crystal, symmetry, system, method, remark, surface formation energy [J/m²]
ordered CaAuP0.5Sb0.5, #156, "(11-20)-oriented surface, 6.7 Å thin film", PET-OMat-S (machine-learned potential), -, 0.43
ordered Cd0.8Hg0.2O, #12, "(100)-oriented surface, 19.3 Å thin film", optPBE-vdW, doubtful: it includes the strain energy of another functional's geometry, 1.50
La3Pd, Pnma, "(100) surface, 3.6 Å film", rev-vdW-DF2, doubtful: it includes the strain energy of another functional's geometry, 1.11
Au3Mg5, #140, "(101)-oriented surface, 11.9 Å thin film", r2SCAN, -, 0.96
Ga2Mg4Sr, #65, "(100)-oriented surface, 6.8 Å thin film", PET-OMAD-S (machine-learned potential), -, 0.80
NiHf2AsP, #194, "(10-10)-oriented surface, 13.0 Å thin film", MACE-MPA-0 (machine-learned potential), -, 1.77
Mg4ZnSn3, P4/mmm, "(110) surface, 11.3 Å film", r2SCAN, -, 0.58
SrPt2Ge, P63/mmc, "(10-10) surface, 7.5 Å film", PBEsol, -, 1.39
Nb2W2Mo3, C2/m, "(100) surface, 5.0 Å film", vdW-DF-cx, doubtful: it includes the strain energy of another functional's geometry, 3.61
cubic double perovskite InKCs2Cl6, -, "(110)-oriented surface, 11.5 Å thin film", r2SCAN, -, 0.20
SrHOBr, #12, "(010)-oriented surface, 8.5 Å thin film", MS1, doubtful: it includes the strain energy of another functional's geometry, 0.38
CoNb, #62, "(010)-oriented surface, 7.9 Å thin film", r²SCAN+rVV10, -, 3.01
CoI2O6, #4, "(001)-oriented surface, 9.3 Å thin film", LDA+U, doubtful: it includes the strain energy of another functional's geometry, 1.02
SnGa2ZnSr, #44, "(100)-oriented surface, 4.5 Å thin film", r2SCAN, -, 0.66
B3 lithium chloride, -, "(110)-oriented surface, 15.4 Å thin film", r2SCAN, -, 0.27
UBiTe, P4/nmm, "(100) surface, 10.9 Å film", PET-OMat-S (machine-learned potential), -, 0.58
BiZnSrSb, #139, "(100)-oriented surface, 9.0 Å thin film", PET-OMat-S (machine-learned potential), -, 0.38
Cu2ScMg, #225, "(110)-oriented surface, 4.5 Å thin film", r²SCAN+D3(BJ), -, 1.59
Pd2Sr2Ba, #36, "(100)-oriented surface, 8.9 Å thin film", vdW-DF3-opt2, doubtful: it includes the strain energy of another functional's geometry, 0.67
MgScCu2Ga2, P-3m1, "(11-20) surface, 6.4 Å film", r²SCAN+D3(BJ), -, 1.79
Zn2Sr, #191, "(11-20)-oriented surface, 11.1 Å thin film", r2SCAN, -, 0.83
WVNb2C3, #160, "(11-20)-oriented surface, 7.7 Å thin film", PET-MAD-S 1.6 (machine-learned potential), -, 3.02
Zn2Ni3W, #123, "(110)-oriented surface, 7.5 Å thin film", vdW-DF-cx, doubtful: it includes the strain energy of another functional's geometry, 2.51
Ga2MoTa3C2, #156, "(11-20)-oriented surface, 6.2 Å thin film", PBEsol, -, 2.82
TiTl2Cl2Br4, #12, "(001)-oriented surface, 11.7 Å thin film", PET-MAD-S 1.6 (machine-learned potential), -, 0.07
Nb2MgS4, #58, "(001)-oriented surface, 5.0 Å thin film", PET-MAD-S 1.6+D3(BJ) (machine-learned potential), -, 1.67
Al6Ir5, #71, "(001)-oriented surface, 12.7 Å thin film", r2SCAN, -, 1.88
VMoAs4, Cm, "(010) surface, 6.5 Å film", PBEsol, -, 1.63
Cu7Ag2, #162, "(11-20)-oriented surface, 6.8 Å thin film", BEEF-vdW, doubtful: it includes the strain energy of another functional's geometry, 1.14
zinc diphosphide, #33, "(100)-oriented surface, 4.6 Å thin film", PBEsol+D3(BJ), -, 0.91
PdPt2, #139, "(110)-oriented surface, 3.9 Å thin film", HSE06, doubtful: it includes the strain energy of another functional's geometry, 1.95
RhPt3, I4/mmm, "(100) surface, 9.7 Å film", MACE-MPA-0 (machine-learned potential), -, 2.06